First-principles data

Calculations on B substituting for S (next to 1 Ca and 3 Mo) in CaMo6S8 (R-3) (1 in 16) with PET-OMAD-S (machine-learned potential) yield an energy of substitution of 4.37 eV.
With GAM, we obtain for Si replacing Sb (Si$_{Sb}$) (site 5 of 5) in In$_{2}$Al$_{6}$As$_{3}$Sb$_{5}$ (R3m, No. 160) (1 in every 15 substituted) (remark: doubtful: it includes the strain energy of another functional's geometry) an energy of substitution of 0.96 eV.
With DFT-r2SCAN, we obtain for B replacing Ge (B$_{Ge}$) (site 4 of 5) in ordered Sn$_{0.1}$Ge$_{0.9}$ (Cm, No. 8) (1 in every 27 substituted) an energy of substitution of 0.99 eV.
With PBEsol+D3, we obtain for C replacing Ga (C$_{Ga}$) (5-fold site) in Ga$_{2}$GeO$_{5}$ (Pnnm, No. 58) (1 in every 8 substituted) (remark: doubtful: it includes the strain energy of another functional's geometry) an energy of substitution of 5.28 eV.
With r2SCAN+SOC, we obtain for Ba replacing Sr (Ba$_{Sr}$) in SrRu$_{2}$BGe$_{2}$ (P4/mmm, No. 123) (1 in every 4 substituted) (remark: doubtful: it includes the strain energy of another functional's geometry) an energy of substitution of 0.42 eV.
With DFT-PBEsol, we obtain for Cd replacing In (Cd$_{In}$) (next to 1 Al, 5 In and 8 Pd) in ordered PdIn$_{0.75}$Al$_{0.25}$ (P4/mmm, No. 123) (1 in every 12 substituted) an energy of substitution of 0.04 eV.
Calculations on N replacing O (N$_{O}$) (site 4 of 4) in SrCaSn$_{2}$O$_{6}$ (Pmn2$_{1}$, No. 31) (1 in every 24 substituted) with DFT-HSE06 (remark: doubtful: it includes the strain energy of another functional's geometry) yield an energy of substitution of 5.24 eV.
Calculations on Mg replacing Ta (Mg$_{Ta}$) in 2H-TaS$_{2}$ (1 in every 8 substituted) with HSE06+D3(BJ) yield an energy of substitution of 2.31 eV.
With DFT-HSE06, we obtain for Cd replacing Al (Cd$_{Al}$) (site 2 of 2) in ordered Ga$_{0.25}$Al$_{0.75}$N (P$\bar{4}$m2, No. 115) (1 in every 24 substituted) (remark: doubtful: it includes the strain energy of another functional's geometry) an energy of substitution of 6.64 eV.
With r2SCAN+rVV10, we obtain for Bi replacing Se (Bi$_{Se}$) in ordered ZnS$_{0.75}$Se$_{0.25}$ (P6$_{3}$mc, No. 186) (1 in every 6 substituted) an energy of substitution of 3.41 eV.
Calculations on P substituting for S (site 1 of 4) in TiMo3S4Se4 (P3m1) (1 in 16) with DFT (LDA) (remark: doubtful: it includes the strain energy of another functional's geometry) yield an energy of substitution of 1.65 eV.
With BEEF-vdW, we obtain for Si substituting for Ge in Zr4AuGe (P4/mcc) (1 in 4) (remark: doubtful: it includes the strain energy of another functional's geometry) an energy of substitution of -0.19 eV.
With DFT-HSE06, we obtain for Zr substituting for Ta in Ti3TaRu2 (P4/mmm) (1 in 4) an energy of substitution of 0.22 eV.
With DFT-PBEsol, we obtain for Cd replacing Ti (Cd$_{Ti}$) (7-fold site) in Ti$_{5}$Se$_{4}$ (I4/m, No. 87) (1 in every 15 substituted) an energy of substitution of 2.62 eV.
Calculations on Al substituting for Ge in Co5Ge3 (P63/mcm) (1 in 12) with PET-OMat-S (machine-learned potential) yield an energy of substitution of -0.41 eV.
Calculations on Ga replacing Co (Ga$_{Co}$) (next to 4 Co, 6 Fe and 4 Ni) in Fe$_{3}$Co$_{3}$Ni (P1, No. 1) (1 in every 12 substituted) with DFT-r2SCAN (remark: doubtful: it includes the strain energy of another functional's geometry) yield an energy of substitution of -0.27 eV.
Calculations on Zn replacing Fe (Zn$_{Fe}$) in FeAl$_{3}$Si$_{2}$ (Pbcn, No. 60) (1 in every 4 substituted) with r2SCAN+rVV10 yield an energy of substitution of 2.90 eV.
Calculations on Ga replacing Si (Ga$_{Si}$) in wurtzite-stannite Cu$_{2}$CdSiS$_{4}$ (1 in every 4 substituted) with SevenNet-l3i5 (machine-learned potential) yield an energy of substitution of 0.20 eV.
Calculations on Mg replacing Li (Mg$_{Li}$) in LiCdPSe$_{4}$ (I$\bar{4}$, No. 82) (1 in every 5 substituted) with PET-MAD-S 1.6 (machine-learned potential) yield an energy of substitution of 0.12 eV.
With DFT (LDA), we obtain for Al substituting for Hg (site 1 of 3) in CdHgTe2 (Pm) (1 in 6) (remark: doubtful: it includes the strain energy of another functional's geometry) an energy of substitution of 0.05 eV.
Calculations on Bi replacing Ge (Bi$_{Ge}$) in Pt$_{2}$Ge (I4/mmm, No. 139) (1 in every 8 substituted) with DFT (LDA) (remark: doubtful: it includes the strain energy of another functional's geometry) yield an energy of substitution of 1.85 eV.
Calculations on P replacing Sb (P$_{Sb}$) (site 2 of 4) in In$_{5}$AlAs$_{2}$Sb$_{4}$ (P1, No. 1) (1 in every 12 substituted) with DFT (LDA) (remark: doubtful: it includes the strain energy of another functional's geometry) yield an energy of substitution of -0.21 eV.
Calculations on As replacing S (As$_{S}$) (site 6 of 8) in HfTi$_{2}$SnS$_{8}$ (P3m1, No. 156) (1 in every 24 substituted) with PET-OMat-S+D3(BJ) (machine-learned potential) yield an energy of substitution of 2.13 eV.
Calculations on Ti replacing vanadium (Ti$_{V}$) in V$_{2}$WFe (Fm$\bar{3}$m, No. 225) (1 in every 16 substituted) with PET-OMat-S (machine-learned potential) yield an energy of substitution of -0.17 eV.